Computed values

formula, space group, system, theory, result
TaAgFr2Se4, C2, -, r2SCAN+rVV10, energy of formation -1.09 eV per atom
sodium arsenide, P63/mmc, -, HSE06, theoretical band gap 0.74 eV
Mg2Y3N4Cl, P3m1, -, r²SCAN, volume 14.9 Å³ per atom
mercurous tungstate, C2/c, -, r2SCAN+U, net moment 0.00 μB per atom
potassium aurate, Pmmm, -, HSE06, theoretical band gap 2.97 eV
Li5Mn4O10, P1, -, r2SCAN+U, density 4.11 g/cm³; energy above competing phases 47 meV/atom
PtLa2Si3, C2221, -, the RPA on formation and cohesion (on PBEsol's orbitals), formation energy by the RPA -0.99 eV per atom
ordered Ba0.5Sr0.5RuO3, P63/mmc, -, r²SCAN, volume 13.2 Å³ per atom
GePN3, Cc, -, r2SCAN+rVV10, theoretical least direct gap 4.40 eV
Lu2Ti2O5Se2, I4/mmm, "(001) surface, against: water", band alignment in DD-RSH-CAM (as a correction to r2SCAN), margin for making hydrogen at pH 7 by DD-RSH-CAM -0.88 eV; margin for making oxygen at pH 7 by DD-RSH-CAM 1.50 eV; limiting margin for splitting neutral water by DD-RSH-CAM -0.88 eV
Bi2TlBa5, I4/mcm, -, r²SCAN, net moment 0.00 μB per atom
CaLu2H6, I4/mmm, -, r²SCAN, net moment 0.00 μB per atom